r2SCAN run on interstitial H in amorphous InGaZnO4 of low density (5.53 g/cm³), charge 0, with H bonded to Zn at 1.79 Å, In at 2.43 Å, and 2.14 Å from the nearest O (remark: a learned potential made the glass) finished: Bader charge of H = -0.12 e